DFT results

Within r2SCAN, Mg2Ge3O8 (C2/m, #12) is found to have a shear modulus G of 93 GPa and an elastic modulus (E) of 235 GPa.

Within r2SCAN, Sc3Se (Cmcm, #63) is found to have a bulk modulus B of 73 GPa.

Within HSE06, Ag3MgF6 (P21/c, #14) is found to have a calculated energy band gap of 1.60 eV.

Ag2AlBSe4 (102) (I-4, #82) was studied in r2SCAN+rVV10, where its surface energy per unit area equals 0.52 J/m^2.

CaPdIn4 (010) (Cmcm, #63) was studied in r2SCAN, where its surface energy per unit area equals 0.81 J/m^2.

Within r2SCAN, LiAl2NbO6 (2-1-16) (R3, #146) is found to have a surface energy per unit area of 1.35 J/m^2.

Within r2SCAN, La3RuIn (P63/mmc, #194) is found to have a shear modulus G of 26 GPa and an elastic modulus (E) of 64 GPa.

Within HSE06, Li3LaSb2 (P-3m1, #164) is found to have a cell volume per atom of 22.9 Å3/atom.

Pb3CrO6 (Cmc21) was studied in PBEsol, where its formation energy per atom equals -1.48 eV per atom.

Within r2SCAN, LaCu9Ga2 (I41/amd, #141) is found to have a cell volume per atom of 14.1 Å3/atom.

ordered ZnGe0.5Si0.5P2 (I-4, #82) was studied in r2SCAN+rVV10, from the elastic constants, where its polycrystalline longitudinal sound velocity equals 6.62 km/s, its S-wave velocity VS of the polycrystalline aggregate equals 3.87 km/s and its Debye temperature θD calculated from elastic constants equals 473 K.

BiGa2Se4 (P4/nnc, #126) was studied in strained cells' levels (r2SCAN, without spin-orbit coupling), where its CBM deformation potential E_def equals 1.3 eV.

TiNb4Mo3 (P4/mmm) was studied in phonons alone in PBEsol, at 300 K, where its electron mean free path λ (300 K) equals 4.7 nm.

Within HSE06, Mg6TiO8 (Fm-3m, #225) is found to have a phonon thermal conductivity along a at 300 K from the BTE with HSE06 force constants of 11.57 W m-1 K-1, a bb component of the lattice thermal conductivity tensor at 300 K (BTE with HSE06 force constants) of 11.57 W m-1 K-1, a BTE-predicted c-direction phonon thermal conductivity κph at 300 K in HSE06 of 11.57 W m-1 K-1, a κ-weighted median phonon MFP (HSE06, BTE, 300 K) of 40.8 nm, an average isotopically pure lattice thermal conductivity at 300 K (BTE, HSE06) of 11.82 W m-1 K-1 and a fraction of the scattering of heat-carrying phonons arising from four-phonon (4ph) processes in an HSE06 Boltzmann transport calculation at 300 K of 4.4 %.

Ag2ZnGeTe4 (I-4) was studied in HSE06 with independent particles, where its HSE06 high-frequency dielectric constant in the independent-particle approximation equals 9.00 and its absorption coefficient α at λ = 248 nm from the HSE06 band structure equals 91.82 per μm.

Within r2SCAN, for the best-conducting or the mean polarisation, La4GeP2 (Cmcm, #63) (remark: above a zero of ε1 at 0.88 eV that is too damped to count) is found to have a ħω_p of the lowest plasmon (most conductive polarisation or polarisation average) of 12.41 eV.